Sn₂SSe in R-3m, No. 166 by PET-OMat-S (machine-learned potential) -> mean atomic volume 26.4 Å³ per atom
Sr-In-Pb compound SrInPb in Pnma, No. 62 by DFT-PBE -> D(E) averaged from about 0.4 eV below to about 0.4 eV above EF 0.402 states/eV per atom
VWCN in Pmm2, No. 25 by DFT-PBEsol -> D(E) averaged from about 0.2 eV below to about 0.2 eV above EF 0.131 states/eV per atom
hafnium niobium chromium nitride (Hf₂NbCr₂N₅) in R3m, No. 160 by DFT-PBE -> D(E) averaged from about 0.2 eV below to about 0.2 eV above EF 0.316 states/eV per atom, spin polarisation in the vicinity of the Fermi level -4.51 %, largest single-site spin moment (m_max) 2.189 μB
lithium sodium arsenide (Li₂NaAs) in Fm-3m, No. 225 by DFT-PBE -> lowest zone-centre optic mode frequency (negative when imaginary) 146.8 cm⁻¹, average electronic part of the relative permittivity 8.094, directionally averaged long-wavelength refractive index 2.845, linear birefringence (e-ray index minus o-ray index) 0.000
indium aluminum nitride (InAlN₂) in R3m, No. 160, +1.6% uniaxial strain along [0001] by PBE0 -> computed band gap Eg 2.03 eV [lab value: Al0.5In0.5N (alloy, wurtzite, P63mc): optical gap 2.56 eV (film, sputtered on sapphire, degenerate n-type 10^20-10^21 cm-3, Burstein-Moss shifted)]
barium lead tin oxide (BaPbSn₂O₆) in P4/mmm, No. 123 by MACE-MPA-0 (machine-learned potential) -> elastic modulus C44 77.47 GPa, VRH Poisson's ratio 0.258, polycrystalline P-wave velocity 5.554 km/s, polycrystalline transverse sound velocity 3.171 km/s, θD^el 431.9 K
zirconium niobium molybdenum nitride (ZrNbMo₂N₄) in P2/m, No. 10, -0.75% biaxial strain in the (001) plane by PET-OMat-S (machine-learned potential) -> total energy per atom referenced to zero strain 2.004 meV per atom, average in-plane normal stress (+ tensile, − compressive) -3.987 GPa